formula, system, method, remark, Bader charge of the adsorbed In atom [e], Bader charge of the adsorbed Cl atom [e]
clean InP(001)-2×4 with mixed dimers, "reaction InCl(g) → InCl* (adsorption of a growth species), 2.77 nm² cell", r2SCAN+rVV10, charges from the smooth valence density, 0.59, -0.68